Calculated properties

We ran r2SCAN on Pd$_{5}$Bi$_{2}$ intermetallic (C2/m, no. 12) and found that its width of the energy window containing the central 80% of the filled palladium d-orbital weight is 3.46 eV.